First-principles data

## gas-phase dissociative electron attachment e⁻ + SnCpCl3 → SnCpCl2⁻ (rearranged) + Cl
PBE0-D3(BJ)//ωB97X-D3(BJ) results
remark: not checked against measurements
0 K thermochemical threshold energy: -0.09 eV

## polar dissociation of an isolated N₂O molecule to N₂⁺ and O⁻ by electron impact, parent molecule: nitrous oxide
B2GP-PLYP-D3(BJ)//ωB97X-D3(BJ) results
remark: not checked against measurements
0 K thermochemical threshold energy: 15.89 eV

## the gas-phase ion-pair formation e⁻ + POBr2 → PBr2⁺ + O⁻ + e⁻
r²SCAN-D4//ωB97X-D3(BJ) results
remark: not checked against measurements
0 K thermochemical threshold energy: 12.00 eV

## gas-phase dissociative ionization e⁻ + iPr-amd → (CH3)2CHNC(CH3)NC(CH3)2⁺ + H + 2 e⁻, parent molecule: the neutral radical of the N,N'-diisopropylacetamidinato ligand
r²SCAN-D4//ωB97X-D3(BJ) results
remark: not checked against measurements
0 K thermochemical threshold energy: 8.90 eV

## the gas-phase dissociative ionization e⁻ + Zn(CH2SiMe3)Cl → Zn(CH2SiMe3)⁺ + Cl + 2 e⁻
B2GP-PLYP-D3(BJ)//ωB97X-D3(BJ) results
remark: not checked against measurements
0 K thermochemical threshold energy: 11.49 eV

## the gas-phase ion-pair formation e⁻ + As(OH) → As⁺ + OH⁻ + e⁻
ωB97M-V//ωB97X-D3(BJ) results
remark: not checked against measurements; an atom's spin-orbit lowering may be too small
0 K thermochemical threshold energy: 11.14 eV

## the gas-phase dissociative ionization e⁻ + InMeCl → InMe⁺ + Cl + 2 e⁻
ωB97M-V//ωB97X-D3(BJ) results
remark: not checked against measurements
0 K thermochemical threshold energy: 10.18 eV

## gas-phase dissociative electron attachment e⁻ + Hdmap → dmap + H⁻, parent molecule: 1-dimethylamino-2-propanol, dmap: 1-dimethylamino-2-propoxyl radical
PBE0-D3(BJ)//ωB97X-D3(BJ) results
remark: not checked against measurements
0 K thermochemical threshold energy: 3.62 eV

## Cl-loss channel forming BBr₂⁻ in DEA to gaseous BClBr₂
B2GP-PLYP-D3(BJ)//ωB97X-D3(BJ) results
remark: not checked against measurements
0 K thermochemical threshold energy: 3.47 eV

## the gas-phase dissociative ionization e⁻ + GeH3(NHtBu) → GeH2(NHtBu) + H⁺ + 2 e⁻
PBE0-D3(BJ)//ωB97X-D3(BJ) results
remark: not checked against measurements
0 K thermochemical threshold energy: 16.87 eV

## dissociative ionization of gaseous InF(NH₂)₂ by electron impact to give InF(NH₂) + NH₂⁺ + 2 e⁻
r²SCAN-D4//ωB97X-D3(BJ) results
remark: not checked against measurements
0 K thermochemical threshold energy: 13.77 eV

## gas-phase dissociative ionization e⁻ + SiH2(OEt)2 → SiH2(OEt)⁺ + OEt + 2 e⁻
r²SCAN-D4//ωB97X-D3(BJ) results
remark: not checked against measurements; a structure keeps a stray imaginary mode
0 K thermochemical threshold energy: 11.69 eV

## the gas-phase dissociative electron attachment e⁻ + 1-C6H12 → CH2CHCH2CH2CH2 + CH3⁻, parent molecule: 1-hexene
PBE0-D3(BJ)//ωB97X-D3(BJ) results
remark: not checked against measurements
0 K thermochemical threshold energy: 3.75 eV

## gas-phase dissociative ionization e⁻ + Cu(OH)(dmap) → Cu(OH) + dmap⁺ (rearranged) + 2 e⁻, dmap: 1-dimethylamino-2-propoxo
r²SCAN-D4//ωB97X-D3(BJ) results
remark: not checked against measurements
0 K thermochemical threshold energy: 8.53 eV

## gas-phase dissociative ionization e⁻ + In(vinyl)2 → In(vinyl) + C2H3⁺ + 2 e⁻
CCSD(T)//ωB97X-D3(BJ) results
remark: not checked against measurements
0 K thermochemical threshold energy: 9.97 eV

## the gas-phase ion-pair formation e⁻ + GaMe2(NH3) → GaMe(NH3)⁺ + CH3⁻ + e⁻
PBE0-D3(BJ)//ωB97X-D3(BJ) results
remark: not checked against measurements
0 K thermochemical threshold energy: 8.29 eV

## electron-induced heterolysis Zr(OH)₃ → Zr(OH)₂⁺ + OH⁻ in the gas phase
B2GP-PLYP-D3(BJ)//ωB97X-D3(BJ) results
remark: not checked against measurements
0 K thermochemical threshold energy: 10.13 eV

## OH⁻ formation from Ge(OH)₂ by gas-phase DEA with loss of neutral Ge(OH)
r²SCAN-D4//ωB97X-D3(BJ) results
remark: not checked against measurements
0 K thermochemical threshold energy: 2.85 eV

## the gas-phase dissociative electron attachment e⁻ + TiCp(OH)3 → Ti(OH)3 + Cp⁻
r²SCAN-D4//ωB97X-D3(BJ) results
remark: not checked against measurements
0 K thermochemical threshold energy: 1.37 eV

## gas-phase dissociative ionization e⁻ + PGMEA → CH3CHOC(O)CH3 + CH2OMe⁺ + 2 e⁻, parent molecule: 1-methoxy-2-propyl acetate
ωB97M-V//ωB97X-D3(BJ) results
0 K thermochemical threshold energy: 10.50 eV

## dissociative ionization of gaseous SeO(OH)₂ by electron impact to give SeO(OH) + OH⁺ + 2 e⁻
CCSD(T)//ωB97X-D3(BJ) results
remark: not checked against measurements
0 K thermochemical threshold energy: 15.85 eV

## the gas-phase dissociative electron attachment e⁻ + CF3Cl → CF3⁻ + Cl
PBE0-D3(BJ)//ωB97X-D3(BJ) results
remark: not checked against measurements
0 K thermochemical threshold energy: 2.12 eV

## gas-phase electron-impact dissociative ionization e + WClBr → WCl⁺ + Br + 2e
PBE0-D3(BJ)//ωB97X-D3(BJ) results
remark: not checked against measurements; a ground state's spin is unsure
0 K thermochemical threshold energy: 11.86 eV

## polar dissociation of an isolated CF₃CHFCHF₂ molecule to CHF₂CFCF₃⁺ and H⁻ by electron impact, parent molecule: 1,1,1,2,3,3-hexafluoropropane
PBE0-D3(BJ)//ωB97X-D3(BJ) results
remark: not checked against measurements
0 K thermochemical threshold energy: 13.29 eV

## the gas-phase dissociative ionization e⁻ + Sb(OMe) → Sb⁺ + OCH3 + 2 e⁻
r²SCAN-D4//ωB97X-D3(BJ) results
remark: not checked against measurements; an atom's spin-orbit lowering may be too small
0 K thermochemical threshold energy: 11.26 eV

## gas-phase dissociative electron attachment e⁻ + GaMe2(NH3) → GaMe(NH3) + CH3⁻
B2GP-PLYP-D3(BJ)//ωB97X-D3(BJ) results
remark: not checked against measurements
0 K thermochemical threshold energy: 1.67 eV

## gas-phase ion-pair formation e⁻ + c-C4H6F2 → C4H6F⁺ (SMILES F[C]1CCC1) + F⁻ + e⁻, parent molecule: 1,1-difluorocyclobutane
r²SCAN-D4//ωB97X-D3(BJ) results
remark: not checked against measurements
0 K thermochemical threshold energy: 8.88 eV

## the gas-phase dissociative electron attachment e⁻ + C2F3I → CF2CI⁻ + F, parent molecule: trifluoroiodoethylene
CCSD(T)//ωB97X-D3(BJ) results
remark: not checked against measurements
0 K thermochemical threshold energy: 2.23 eV

## dissociative ionization of gaseous ScCl₃(CO) by electron impact to give ScCl₃ + CO⁺ + 2 e⁻
r²SCAN-D4//ωB97X-D3(BJ) results
remark: not checked against measurements
0 K thermochemical threshold energy: 14.54 eV

## gas-phase dissociative electron attachment e⁻ + ZrCl2(OMe) → ZrCl2⁻ + OCH3
r²SCAN-D4//ωB97X-D3(BJ) results
remark: not checked against measurements
0 K thermochemical threshold energy: 3.76 eV

## H-loss channel forming VH₃⁻ in DEA to gaseous VH₄
r²SCAN-D4//ωB97X-D3(BJ) results
remark: not checked against measurements
0 K thermochemical threshold energy: 0.38 eV

## the gas-phase ion-pair formation e⁻ + W(NtBu)2(NMe2)2 → W(NtBu)2(NMe2)⁺ + NMe2⁻ + e⁻
B2GP-PLYP-D3(BJ)//ωB97X-D3(BJ) results
remark: not checked against measurements
0 K thermochemical threshold energy: 9.60 eV